First-principles data

- ZrB2 [No. 191], cadmium interstitial (Cd_{i}): optB86b-vdW on r²SCAN geometries (remark: not checked against measurements; may not be converged with the cell's size; it pushes an atom of B off its site) solution energy (against bulk Cd) 10.65 eV
- AlN(10-10) passivated with one NH2 group on every outermost Al and one H atom on every outermost N, band of the N-H stretch of NH bonded to Al and Hf (one mode per cell) at the reacting site after the step N-H* + N-Hf(NH2)3* → (N)2Hf(NH2)2* + NH3 (earlier: HfCl4 binds at N-H and loses Cl as HCl, then NH3 replaces the grafted group's Cl with NH2, releasing HCl (three times)), 0.9 nm² cell: rev-vdW-DF2 (remark: the product may have lower forms) mean length of the stretching bonds 1.022 Å
- Ti2AlC [P63/mmc], MAX-phase structure, in shear on (0001) along [1-100], other stresses relaxed: RPBE (remark: not checked against measurements) engineering shear strain at the peak stress 11.4 %
- sapphire (Al2O3), carbon–lanthanum defect pair (C_{Al}–La_{Al}), charge -2, spin 1/2, about C1 symmetry, nucleus: Al with 3 O at 1.80 to 1.88 Å and 1 C at 2.11 Å, 2.11 Å from the atom with the most spin: HSE06 quadrupole coupling eQVzz/h of ²⁷Al 5.76 MHz, field-gradient asymmetry η 0.63, net spin on the atom (in its Voronoi cell) 0.016 electrons, net s spin on the atom (in its PAW sphere) 0.003 electrons, net p spin on the atom (in its PAW sphere) 0.005 electrons, net d spin on the atom (in its PAW sphere) 0.004 electrons
- rutile SnO2 [No. 136], scandium substituting for tin (Sc_{Sn}), in its lowest form at each charge: HSE06 (remark: not checked against measurements) relaxation volume (charge 0) 3.2 Å³
- amorphous In-Ga mixed oxide with a molar In-to-Ga ratio of 1:5, Ga atom (bonded to 4 O; 2.87 Å from the defect) at an O vacancy holding one H (charge +1; as H on metal; the missing O was bonded to 1 In and 2 Ga; nearest metals Ga at 1.6 Å, In at 2.3 Å, Ga at 2.7 Å, Ga at 2.9 Å and Ga at 3.2 Å): r2SCAN (remark: not checked against measurements; a learned potential made the glass; includes a lasting rearrangement of the glass; without the cell's charged background, about 0.2 eV higher per unit of positive charge; with the core hole its sign may differ) initial-state Ga 1s binding-energy shift (relative to its element's mean in the defect-free film) 0.16 eV, initial-state Ga 1s binding-energy shift (relative to the same atom without the defect) 0.38 eV
- PtAl2 [No. 225], titanium diffusion by exchange with a vacancy, on Al's site, paired with a vacancy of Al: r2SCAN Bader charge of Ti (in the lowest state) 1.54 e, magnetic moment of Ti (in the lowest state) 0 μB, relaxation volume (in the lowest state) -3.3 Å³, shortest Ti-Pt distance (in the lowest state) 2.50 Å, shortest Ti-Al distance (in the lowest state) 2.96 Å
- OH-terminated amorphous SiO2 (4.1 OH nm⁻²), band of the Si-O stretch of O bonded to Hf and Si (mixed with the symmetric Hf-O stretch of O bonded to Hf and Si; the higher in wavenumber of 2 such; one mode per cell) at the reacting site after the step O-H* + O-HfI3* → (O)2HfI2* + HI (earlier: HfI4 binds at O-H and loses I as HI), 1.5 nm² cell: r²SCAN+rVV10 (remark: such values missed their lab check in r2SCAN+rVV10; one small patch, and a learned potential made the glass; the product may have lower forms) harmonic wavenumber 1067 cm-1, harmonic wavenumber with D in place of H 1064 cm-1